Relaxed structures from a DFT study of the reaction C8H20NSi* → CH2* + C7H18NSi* at a full inhibitor layer of (tert-butyl)(dimethylamino)dimethylsilane (bound by SiMe2(tBu)(NMe2) → SiC8H20N* + ½ H2; 1.9 per nm²) on bare Ru(0001)

They can include metastable forms and reference structures, such as a clean host or a free molecule. Learned potentials proposed many of the starting structures, and made any amorphous part.

A slab (C24H60N3Ru100Si3), relaxed in r2SCAN+rVV10 with the first 50 atoms held:
190
Lattice="13.485 0 0 -6.7425 11.6784 0 0 0 30" pbc="T T F"
Ru 0 1.557 6
Ru 2.697 1.557 6
Ru 5.394 1.557 6
Ru 8.091 1.557 6
Ru 10.788 1.557 6
Ru -1.349 3.893 6
Ru 1.348 3.893 6
Ru 4.045 3.893 6
Ru 6.742 3.893 6
Ru 9.439 3.893 6
Ru -2.697 6.229 6
Ru 0 6.229 6
Ru 2.697 6.229 6
Ru 5.394 6.229 6
Ru 8.091 6.229 6
Ru -4.046 8.564 6
Ru -1.349 8.564 6
Ru 1.348 8.564 6
Ru 4.045 8.564 6
Ru 6.742 8.564 6
Ru -5.394 10.9 6
Ru -2.697 10.9 6
Ru 0 10.9 6
Ru 2.697 10.9 6
Ru 5.394 10.9 6
Ru 1.348 0.779 8.126
Ru 4.045 0.779 8.126
Ru 6.742 0.779 8.126
Ru 9.439 0.779 8.126
Ru 12.136 0.779 8.126
Ru 0 3.114 8.126
Ru 2.697 3.114 8.126
Ru 5.394 3.114 8.126
Ru 8.091 3.114 8.126
Ru 10.788 3.114 8.126
Ru -1.349 5.45 8.126
Ru 1.348 5.45 8.126
Ru 4.045 5.45 8.126
Ru 6.742 5.45 8.126
Ru 9.439 5.45 8.126
Ru -2.697 7.786 8.126
Ru 0 7.786 8.126
Ru 2.697 7.786 8.126
Ru 5.394 7.786 8.126
Ru 8.091 7.786 8.126
Ru -4.046 10.121 8.126
Ru -1.349 10.121 8.126
Ru 1.348 10.121 8.126
Ru 4.045 10.121 8.126
Ru 6.742 10.121 8.126
Ru 2.696 1.563 10.238
Ru 5.399 1.567 10.244
Ru 4.045 3.893 10.249
Ru -2.689 6.22 10.245
Ru 0 6.228 10.25
Ru -1.342 8.56 10.238
Ru 4.044 8.565 10.249
Ru 6.736 8.562 10.239
Ru 5.385 10.898 10.245
Ru 0.01 1.569 10.254
Ru 8.093 1.558 10.255
Ru 10.784 1.559 10.257
Ru -1.338 3.89 10.252
Ru 1.347 3.885 10.262
Ru 6.74 3.901 10.254
Ru 9.441 3.89 10.255
Ru 2.697 6.227 10.258
Ru 5.403 6.231 10.262
Ru 8.076 6.231 10.253
Ru -4.062 8.569 10.254
Ru 1.342 8.57 10.263
Ru -5.382 10.912 10.254
Ru -2.693 10.882 10.254
Ru 0.007 10.885 10.253
Ru 2.691 10.893 10.253
Ru 1.308 0.759 12.344
Ru 4.028 0.77 12.289
Ru 6.72 0.788 12.301
Ru 9.45 0.801 12.293
Ru 12.141 0.752 12.3
Ru 2.719 3.121 12.295
Ru 5.358 3.12 12.283
Ru 8.106 3.092 12.294
Ru 10.764 3.113 12.293
Ru 4.024 5.445 12.295
Ru -1.324 5.475 12.283
Ru 1.36 5.473 12.295
Ru 9.462 5.463 12.299
Ru -2.691 7.805 12.291
Ru -0.001 7.762 12.296
Ru 2.714 7.765 12.293
Ru 5.374 7.802 12.295
Ru 8.133 7.759 12.344
Ru -4.045 10.12 12.301
Ru 4.06 10.089 12.282
Ru 6.762 10.104 12.291
Ru -1.346 10.165 12.345
Ru -0.005 3.159 12.407
Ru 6.707 5.423 12.407
Ru 1.395 10.102 12.408
C 0.096 0.338 14.084
C 9.102 6.917 14.083
C -1.101 11.425 14.082
H 12.442 0.54 14.176
H 6.385 0.633 14.175
H 9.497 5.83 14.176
H 4.719 0.185 14.51
H -3.541 7.497 14.511
H 6.92 10.997 14.511
H 6.772 3.213 14.717
H -1.94 4.216 14.72
H 3.268 11.281 14.714
H 8.558 0.614 14.784
H 2.933 2.53 14.769
H 11.375 2.454 14.782
N -0.107 3.177 14.769
H 8.381 3.953 14.779
N 6.748 5.32 14.768
H -0.593 7.869 14.766
H 5.777 8.267 14.768
N 1.463 10.193 14.769
H 4.836 4.45 14.924
H 0.106 5.267 14.919
H 3.18 8.982 14.929
H 1.63 4.381 14.993
H 4.832 6.213 14.993
H 1.66 8.088 14.994
C -1.525 3.3 15.16
C 7.356 4.032 15.158
C 2.268 11.368 15.159
Si 0.653 1.624 15.322
C 0.588 4.366 15.313
C 5.371 5.323 15.315
Si 7.709 6.757 15.32
C 2.155 9.003 15.317
Si -0.262 10.299 15.319
H -1.989 8.583 15.545
H 7.099 9.112 15.545
H 2.994 0.966 15.552
C 2.48 1.929 15.566
C 6.526 8.182 15.564
C -0.897 8.559 15.562
H -1.64 3.364 16.25
H 7.359 3.9 16.247
H 2.385 11.434 16.247
H 5.74 1.444 16.31
H -2.962 5.979 16.312
H 5.306 11.266 16.313
H 0.536 4.39 16.411
H 5.379 5.269 16.413
H 2.196 9.037 16.415
H 2.683 2.411 16.528
H -0.579 8.146 16.525
H 6.011 8.117 16.528
H 11.34 1.153 16.719
H 7.449 1.287 16.724
H 9.527 4.578 16.717
H -3.881 8.405 16.693
H -5.626 10.833 16.702
H -2.642 11.11 16.693
C 12.104 0.429 17.008
C 6.441 0.979 17.008
C 9.767 5.603 17.007
C 0.027 1.038 17.053
C 8.532 6.512 17.051
C -0.466 11.133 17.051
C -4.48 7.918 17.469
C -1.919 10.834 17.467
C -5.742 11.6 17.474
H 1.994 0.31 17.706
H 8.169 8.577 17.704
H -2.069 9.779 17.7
H 11.835 0.049 18.002
H 6.238 1.399 18.001
H -0.666 2.909 17.978
H 7.27 4.971 17.982
H 10.23 5.562 18.001
H 1.5 10.815 17.981
C 0.076 2.123 18.136
C 7.571 6.009 18.136
C 0.451 10.555 18.135
H 1.059 2.596 18.2
H 6.664 6.616 18.196
H 0.381 9.466 18.196
H -3.853 7.844 18.366
H -6.12 11.1 18.374
H -2.17 11.41 18.367
H -0.133 1.676 19.116
H 8.061 6.061 19.116
H 0.162 10.953 19.116

A slab (C24H60N3Ru100Si3), relaxed in r2SCAN+rVV10 with the first 50 atoms held:
190
Lattice="13.485 0 0 -6.7425 11.6784 0 0 0 30" pbc="T T F"
Ru 0 1.557 6
Ru 2.697 1.557 6
Ru 5.394 1.557 6
Ru 8.091 1.557 6
Ru 10.788 1.557 6
Ru -1.349 3.893 6
Ru 1.348 3.893 6
Ru 4.045 3.893 6
Ru 6.742 3.893 6
Ru 9.439 3.893 6
Ru -2.697 6.229 6
Ru 0 6.229 6
Ru 2.697 6.229 6
Ru 5.394 6.229 6
Ru 8.091 6.229 6
Ru -4.046 8.564 6
Ru -1.349 8.564 6
Ru 1.348 8.564 6
Ru 4.045 8.564 6
Ru 6.742 8.564 6
Ru -5.394 10.9 6
Ru -2.697 10.9 6
Ru 0 10.9 6
Ru 2.697 10.9 6
Ru 5.394 10.9 6
Ru 1.348 0.779 8.126
Ru 4.045 0.779 8.126
Ru 6.742 0.779 8.126
Ru 9.439 0.779 8.126
Ru 12.136 0.779 8.126
Ru 0 3.114 8.126
Ru 2.697 3.114 8.126
Ru 5.394 3.114 8.126
Ru 8.091 3.114 8.126
Ru 10.788 3.114 8.126
Ru -1.349 5.45 8.126
Ru 1.348 5.45 8.126
Ru 4.045 5.45 8.126
Ru 6.742 5.45 8.126
Ru 9.439 5.45 8.126
Ru -2.697 7.786 8.126
Ru 0 7.786 8.126
Ru 2.697 7.786 8.126
Ru 5.394 7.786 8.126
Ru 8.091 7.786 8.126
Ru -4.046 10.121 8.126
Ru -1.349 10.121 8.126
Ru 1.348 10.121 8.126
Ru 4.045 10.121 8.126
Ru 6.742 10.121 8.126
Ru 2.697 1.563 10.237
Ru 5.399 1.568 10.244
Ru 4.045 3.893 10.249
Ru -2.69 6.22 10.245
Ru 0.001 6.228 10.25
Ru -1.342 8.56 10.237
Ru 4.044 8.565 10.249
Ru 6.735 8.562 10.238
Ru 5.385 10.897 10.245
Ru 0.01 1.569 10.253
Ru 8.093 1.558 10.256
Ru 10.785 1.558 10.257
Ru -1.338 3.891 10.253
Ru 1.346 3.885 10.262
Ru 6.739 3.902 10.253
Ru 9.44 3.89 10.256
Ru 2.697 6.227 10.259
Ru 5.403 6.231 10.262
Ru 8.076 6.231 10.253
Ru -4.062 8.569 10.254
Ru 1.343 8.57 10.262
Ru -5.382 10.912 10.254
Ru -2.693 10.882 10.254
Ru 0.006 10.885 10.253
Ru 2.691 10.893 10.253
Ru 1.31 0.76 12.344
Ru 4.027 0.771 12.289
Ru 6.72 0.788 12.3
Ru 9.45 0.801 12.293
Ru 12.142 0.751 12.299
Ru 2.719 3.12 12.295
Ru 5.358 3.12 12.283
Ru 8.106 3.092 12.294
Ru 10.763 3.113 12.293
Ru 4.023 5.446 12.295
Ru -1.323 5.477 12.284
Ru 1.36 5.472 12.296
Ru 9.461 5.464 12.298
Ru -2.69 7.806 12.291
Ru -0.002 7.762 12.295
Ru 2.714 7.764 12.294
Ru 5.374 7.801 12.295
Ru 8.132 7.76 12.344
Ru -4.045 10.12 12.3
Ru 4.061 10.089 12.283
Ru 6.762 10.104 12.291
Ru -1.346 10.165 12.345
Ru -0.009 3.159 12.408
Ru 6.709 5.422 12.407
Ru 1.396 10.102 12.409
C 0.104 0.337 14.084
C 9.097 6.923 14.085
C -1.103 11.42 14.084
H 12.449 0.532 14.176
H 6.378 0.631 14.176
H 9.497 5.839 14.176
H 4.714 0.176 14.511
H -3.548 7.507 14.512
H 6.932 10.997 14.511
H 6.808 3.205 14.709
H -1.98 4.172 14.71
H 3.262 11.3 14.714
H 8.545 0.623 14.782
H 11.371 2.407 14.782
H 2.918 2.57 14.764
N -0.127 3.171 14.768
H 8.406 3.967 14.781
N 6.755 5.311 14.768
H -0.58 7.865 14.766
H 5.762 8.251 14.767
N 1.465 10.199 14.769
H 4.855 4.418 14.928
H 0.043 5.264 14.93
H 3.191 9.002 14.932
H 1.586 4.41 14.994
H 4.828 6.181 14.992
H 1.678 8.096 14.995
C -1.548 3.267 15.156
C 7.379 4.03 15.155
C 2.261 11.38 15.158
Si 0.654 1.628 15.32
C 0.546 4.371 15.318
C 5.379 5.298 15.316
Si 7.704 6.756 15.321
C 2.166 9.015 15.319
Si -0.261 10.297 15.319
H 3.01 1.01 15.555
C 2.476 1.963 15.563
C 6.507 8.169 15.566
H -1.976 8.568 15.555
C -0.884 8.552 15.564
H 7.068 9.106 15.559
H -1.666 3.335 16.245
H 7.379 3.894 16.244
H 2.377 11.449 16.246
H 5.721 1.439 16.307
H -2.96 5.999 16.31
H 5.339 11.235 16.309
H 0.496 4.387 16.416
H 5.389 5.246 16.414
H 2.204 9.05 16.416
H 2.668 2.454 16.523
H -0.556 8.141 16.525
H 5.986 8.09 16.526
H 11.35 1.111 16.722
H 7.432 1.293 16.72
H 9.541 4.591 16.721
H -3.901 8.42 16.694
H -5.576 10.848 16.692
H -2.646 11.089 16.688
C 12.126 0.398 17.007
C 6.426 0.979 17.005
C 9.773 5.618 17.007
C 0.038 1.03 17.051
C 8.53 6.517 17.052
C -0.471 11.131 17.05
C -4.494 7.926 17.47
C -1.922 10.823 17.465
C -5.71 11.609 17.468
H 2.017 0.338 17.704
H 8.148 8.578 17.707
H -2.063 9.768 17.703
H 11.866 0.01 18
H 6.221 1.399 17.998
H -0.691 2.884 17.981
H 7.284 4.962 17.982
H 10.239 5.584 18.001
H 1.497 10.832 17.983
C 0.068 2.114 18.136
C 7.575 6.004 18.137
C 0.45 10.562 18.136
H 1.041 2.609 18.197
H 6.662 6.601 18.198
H 0.391 9.472 18.197
H -3.866 7.859 18.366
H -6.08 11.097 18.364
H -2.18 11.402 18.361
H -0.127 1.662 19.116
H 8.064 6.059 19.117
H 0.155 10.958 19.116
